DFT results

HISS predicts that W3MoS2Se6 (space group P3m1) (+1.5% biaxial strain in the (0001) plane, other dimensions held) has a theoretical minimum vertical band gap of 0.847 eV.

r2SCAN gives Ca<sub>3</sub>Al<sub>2</sub>Te<sub>6</sub> (space group R3) a theoretical minimum vertical band gap of 1.232 eV.

GW (G0W0 from r2SCAN) predicts that Cs<sub>2</sub>AgBr (space group P4/mmm) (cell parameters taken from Cs<sub>2</sub>AgI) has a theoretical minimum vertical band gap of 3.104 eV.

PBEsol gives Na<sub>2</sub>LiTaS<sub>4</sub> (space group P-42m) (uniaxial [100] strain of -2%) a theoretical minimum vertical band gap of 3.259 eV.

HSE06 gives RaInO6I (space group P312) (on the lattice of RaAlO6I) a theoretical minimum vertical band gap of 4.662 eV.

r2SCAN predicts that CaSb<sub>2</sub>SnO<sub>6</sub> (space group R3) (shear strain of +0.75% between the [1-100] and [0001] directions) has a theoretical minimum vertical band gap of 3.905 eV.

MGGAC predicts that MgZn<sub>3</sub>S<sub>3</sub>Se (space group Amm2) has a theoretical minimum vertical band gap of 3.181 eV.

PBEsol predicts that CaCdAl<sub>8</sub>O<sub>14</sub> (space group C2) (uniaxial [010] strain of -0.75%) has a theoretical minimum vertical band gap of 3.513 eV.

Measurements on MgF2 (P42/mnm) find a band gap of 12.2 eV. GW (G0W0 from PBE) predicts that rutile MgF<sub>2</sub> (space group P4<sub>2</sub>/mnm) has a theoretical minimum vertical band gap of 11.38 eV.

GLLB-SC gives MgCdSSe (space group R3m) (-1.5% biaxial strain parallel to (0001)) a theoretical minimum vertical band gap of 2.687 eV.

CAM-B3LYP predicts that InHOSe (space group P21/m) has a theoretical minimum vertical band gap of 4.374 eV.

DD-r2SCANH gives CaLu2SnO6 (space group R3) a theoretical minimum vertical band gap of 6.391 eV.

HISS predicts that Pb<sub>3</sub>ZnS<sub>2</sub>Se<sub>2</sub> (space group R3m) (cell parameters taken from Pb<sub>3</sub>CdS<sub>2</sub>Se<sub>2</sub>) has a theoretical minimum vertical band gap of 1.362 eV.

DD-RSH-CAM predicts that InAl<sub>4</sub>P<sub>3</sub>As<sub>2</sub> (space group Imm2) has a theoretical minimum vertical band gap of 2.393 eV.

rVV10 predicts that MgAg<sub>2</sub>SnS<sub>4</sub> (space group P-42m) (-2% biaxial strain parallel to (001)) has a theoretical minimum vertical band gap of 0.328 eV.

HSE06 predicts that BaCaTe<sub>2</sub> (space group P4/mmm) has a theoretical minimum vertical band gap of 2.322 eV.